Calculated properties

PBEsol gives Al2GaP2As [Imm2, no. 44] a calculated smallest direct gap of 1.520 eV. N12-SX gives a nanosheet of Hf2Zr3Se10 [C2/m, no. 12] (1-layer) a calculated smallest direct gap of 1.294 eV.